GeIrPdSi (No. 6) was studied in DFT-PBEsol, where its mean distance between the iridium site and the 10 closest atoms equals 2.655 Å.
Within DFT-PBEsol, Ge$_{3}$Ir$_{2}$Ni$_{2}$Si (No. 6) is found to have a mean distance between the iridium site and the 10 closest atoms of 2.632 Å.
Within DFT-PBEsol, Ge$_{7}$Ir$_{7}$PtSi (No. 8) is found to have a mean distance between the iridium site and the 10 closest atoms of 2.701 Å.
Within DFT-PBE, Ir4GeSi3 (Pm) is found to have a mean distance between the iridium site and the 10 closest atoms of 2.689 Å.